Q: What does PBE0-D3(BJ) give for gaseous YCl3(CO)?
A: The μ is 1.48 D, the HOMO energy, E$_{HOMO}$ is -8.94 eV, the computed H-L gap is 6.01 eV, the zero-point vibrational correction is 26.1 kJ/mol, the S⦵(298 K) is 411 J/(mol K) and the harmonic vibrational frequency of the most intense IR band is 375 1/cm.

Task: estimate the RPBE at r2SCAN's lattice result for a C substitutional on O paired with interstitial H in α-Al$_{2}$O$_{3}$ (No. 167) (charge +3, C1 symmetry, local vibrational mode: the 2nd highest of 4, a bend or wag of H across its bond to C).
Answer: harmonic wavenumber 1612 1/cm

Task: estimate the r2SCAN+rVV10 result for one H2 molecule in a-HfO$_{2}$ (at one cell's limiting aperture, a ring window of 4 Hf and 4 O atoms, centered 1.61 Å from the closest atom of the undeformed glass, nearest contact H–O 1.82 Å) (remark: a learned potential made the glass; for the intact gas, which may also react with the glass).
Answer: length of the activated jump 2.6 Å, largest net host-atom displacement for the hop across the barrier 0.5 Å, single-hop migration barrier from the shallower site (coarser settings) 0.06 eV and ΔE‡ for that one hop from the deeper to the shallower site (coarser settings) 1.05 eV

Q: What does transition-state theory on rev-vdW-DF2//r2SCAN+rVV10 give for bis(ethylbenzene)molybdenum adsorbed on a full inhibitor layer of (dimethylamino)trimethylsilane (bound by SiMe3(NMe2) + H* → SiC3H9* + C2H7N; 2.8 per nm²) on a-SiO$_{2}$ with a surface OH coverage of 4.1 per nm² (in-plane cell area 1.45 nm²) (remark: not checked against measurements; one patch of a glass that a learned potential made; the slab has a lower form; with estimated vibrations)?
A: The common logarithm of k$_{des}$ in s⁻¹ for the molecularly adsorbed species leaving intact at 150 °C is 12.4.

Q: What does r2SCAN give for an In atom (bonded to 6 O; 3.48 Å from the defect) at interstitial H (charge -1; as H on metal; nearest metals Zn at 1.8 Å, In at 1.9 Å, Zn at 3.0 Å, Zn at 3.1 Å and In at 3.2 Å) in a-In–Ga–Zn–O with cation ratio In:Ga:Zn = 4:2:3 (remark: such values missed their lab check, which had only other elements; a learned potential made the glass; usually not the lowest form at this charge)?
A: The ¹¹⁵In nuclear quadrupole coupling constant (C_Q) is 171 MHz and the quadrupolar asymmetry is 0.77.

Q: What does r2SCAN+rVV10 give for a NaCl-type SrO–BaO superlattice with (001) orientation ((m, n) = (2, 1) cation layers, stress σ = 0, space group I4/mmm) (remark: not checked against measurements)?
A: The mean bond distance around Sr is 2.618 Å, the d$_{min}$ of Sr bonds is 2.494 Å, the Sr effective coordination number is 5.9, the maximum Sr displacement from the ideal position is 0.05 Å, the mean bond distance around Ba is 2.671 Å and the d$_{min}$ of Ba bonds is 2.645 Å.

Task: estimate the PBE0-D3(BJ)//ωB97X-D3(BJ) result for gaseous RuHCl3⁺ (doublet, rearranged, cation of: trichlorohydridoruthenium) (remark: a ground state's spin is unsure).
Answer: electronic energy of the quartet relative to the doublet 0.01 eV

Q: What does optB88-vdW//rev-vdW-DF2 give for Al(CH$_{3}$)ClF(a) → Al(CH$_{3}$)F(a) + Cl(a) on the Al-terminated (100) face of RuAl (remark: this method puts whole depositions too far uphill)?
A: The reaction energy with each species adsorbed separately is 0.54 eV.

Q: What does vdW-DF2 give for Ru(EtCp)2 adsorbed on Co(0001), with a full layer of H in fcc hollows (molecularly adsorbed at 1.19 per nm²) (remark: not checked against measurements; a dense layer's value rather than a lone molecule's)?
A: The adsorption energy, defined as E(adsorbate/surface) − E(surface) − E(free adsorbate) is -0.92 eV.

Task: estimate the r2SCAN result for Zn substituting for Ge at the 90° Shockley partial in Ge (No. 227) (Burgers vector 1/6⟨112⟩, line along ⟨110⟩, glide plane (111), core structure: glide set, with the double-period reconstruction, one defect per 16.1 Å of line) (remark: not checked against measurements).
Answer: charge transition level ε(0/-2) at the dislocation core, relative to the bulk VBM 0.05 eV

Q: What does r2SCAN+rVV10 give for a bilayer of WSSe (Se-W-S from the bottom) on WSSe (S-W-Se from the bottom) in AbA CbC stacking (sites lettered from the bottom, anions in capitals) (remark: not checked against measurements)?
A: The Γ-point valence band edge referenced to the upper vacuum level is -5.868 eV, the VBM weight on layer 1 from the bottom is 50 %, the VBM weight on layer 2 from the bottom is 50 %, the CBM energy at 0.55 of the distance from Γ to K, referenced to the top-surface vacuum level is -4.209 eV, the layer-resolved CBM weight (layer 1, numbered bottom to top) is 50 % and the layer-resolved CBM weight (layer 2, numbered bottom to top) is 50 %.

Q: What does rev-vdW-DF2//r2SCAN+rVV10 give for the reaction SiH2Cl2(g) → SiH2Cl* + Cl* (dissociative adsorption; the two halves go to facing atoms of two dimer rows) at whichever two nearby dimer atoms give the lowest path (bare Si and bare Si) on biaxially strained (+3.0%) clean Si(001)-(2×1) (in-plane supercell area 2.51 nm²) (remark: r2SCAN+rVV10 missed its lab check on barriers; a bare dimer is flat rather than buckled in some state; a barrierless path may exist; on this stretched face a flat dimer may be lower)?
A: The transition state energy with respect to the isolated reactants is -0.37 eV and the barrier for the back reaction out of an intermediate is 1.57 eV.

Task: estimate the r2SCAN+rVV10 result for the reaction [C4H9S]* + Ru(dmbd)(CO)3 → [C4H9S]Ru(dmbd)(CO)2* + CO (Ru(dmbd)(CO)3 = tricarbonyl(2,3-dimethylbutadiene)ruthenium) at a full inhibitor layer of butanethiol (bound by BuSH → C4H9S* + ½ H2; 6.1 per nm²), less one molecule per cell, on clean Cu(111) (in-plane cell area 1.48 nm²) (remark: a spectator ligand has slipped on or left its metal).
Answer: q$_{Bader}$ of the reacting S atom at the transition state -0.47 e, q$_{Bader}$ of the reacting Ru atom at the transition state 0.77 e and q$_{Bader}$ of the reacting C atom at the transition state 0.80 e

Q: What does a collision-limit estimate on CCSD(T)//PBE0-D3(BJ) give for the gas-phase reaction SbCl3(NH3) → SbCl3 + NH3 (remark: not checked against measurements)?
A: The upper-bound log10 k(p→∞) at 200 °C, with k in s⁻¹ is 12.4.

Q: What does HSE06 on r2SCAN geometries give for a Ga atom (bonded to 4 O; 3.89 Å from the defect) at an O vacancy holding two H (charge +2; as one H on metal and a hydroxyl; the missing O was bonded to 1 Ga and 3 Zn; nearest metals Ga at 1.9 Å, Zn at 1.9 Å, Zn at 2.1 Å, Zn at 2.8 Å and Zn at 3.3 Å) in amorphous Ga-Zn oxide (Ga:Zn = 1:2) (remark: such values missed their lab check; a learned potential made the glass; the sign means little, as η is near 1)?
A: The ⁷¹Ga C_Q is -17.0 MHz.

Q: What does rev-vdW-DF2 give for Co(CH3C(O)CHC(CH2)O)(acac)2 adsorbed on Co/Si-terminated CoSi(100) (acac: acetylacetonate)?
A: The shortest Co–Si bond length between adsorbate and surface is 2.40 Å, the shortest bond from adsorbate Co to surface Co is 2.76 Å, the shortest C–Co bond length between adsorbate and surface is 2.10 Å, the shortest O–Si bond length between adsorbate and surface is 1.72 Å, the shortest O–Co bond length between adsorbate and surface is 1.98 Å and the max. C-C bond length (adsorbate) is 1.50 Å.